- MgLa2O4 (Cmce): NEVPT2 position of the ³T_2(³F) band of Ni²⁺ 1.338 eV, E(³T_1(F)) of Ni²⁺ 2.31 eV, Ni(II) ³T1(P) d–d band energy 3.88 eV
- SrLa3MgAlO8 (Amm2): NEVPT2 position of the ³T_2(³F) band of Ni²⁺ 1.314 eV, E(³T_1(F)) of Ni²⁺ 2.24 eV, Ni(II) ³T1(P) d–d band energy 3.79 eV